## CaCuGa<sub>2</sub>Si (Imm2, no. 44)
mBEEF results
N(E) within ~0.2 eV of E<sub>F</sub>: 0.195 states/eV per atom

## In2Bi2S5 (P-3m1), on the lattice of In2Bi2Se5
rVV10 results
N(E) within ~0.2 eV of E<sub>F</sub>: 0.269 states/eV per atom